Q: What does r2SCAN+rVV10 give for chalcopyrite AgInSe$_{2}$ (space group I$\bar{4}$2d)?
A: The ΔE for Se(s) release is 0.62 eV per atom and the first-step mass loss due to Se release is 8.3 %.